{"compound": "In5AlP5Sb", "space_group": "P3m1", "system": "Si incorporated on the P sublattice (site 2 of 5), 1 in 15", "method": "r2SCAN meta-GGA", "substitution energy E_sub [eV]": 1.68}
{"compound": "ScHf3Zr2", "space_group": "P-62m", "system": "neutral missing Zr atom, 48-atom cell, from the pure elements", "method": "GGA-PBEsol", "ΔE_f [eV]": 2.56}
{"compound": "Zr2RuGe2", "space_group": "P4/mbm", "system": "(100) surface, 12.9 Å film", "method": "r2SCAN+D3(BJ)", "average DOS within approximately ±0.2 eV of the Fermi level [states/eV per atom]": 0.588}
{"compound": "Ba2In3Bi2", "system": "(100) film, about 12 Å thick (on the ordered crystal's own axes), with Pb for the outermost Bi", "method": "GGA-PBEsol", "mean nearest-neighbour distance [Å]": 3.167, "out-of-plane distance between the outermost atoms [Å]": 9.398, "d_NN between a substituted site and the rest of the film [Å]": 3.104}
{"compound": "InGeGaTe3", "space_group": "P3m1", "system": "neutral Te interstitial, 24-atom cell, from the pure elements", "method": "GGA-PBEsol", "remark": "doubtful", "ΔE_f [eV]": 2.46}
{"compound": "MgHfBi", "space_group": "I4/mmm", "method": "HSE06 hybrid DFT", "average DOS within approximately ±0.4 eV of the Fermi level [states/eV per atom]": 0.384, "isotropic shear modulus μ (Hill approximation) [GPa]": 33.04, "E_Hill [GPa]": 84.92, "second-order elastic constant C11 [GPa]": 100.8, "second-order elastic constant C12 [GPa]": 50.59, "second-order elastic constant C13 [GPa]": 40.89}
{"compound": "Ti4Mo3(10-11)", "space_group": "R-3m", "system": "11.3 Å film", "method": "HSEsol", "theoretical band-gap energy [eV]": 0.00}
{"compound": "PtSe", "space_group": "P42/m", "method": "PET-OMat-S (machine-learned potential)", "mean atomic volume [A^3/atom]": 20.3}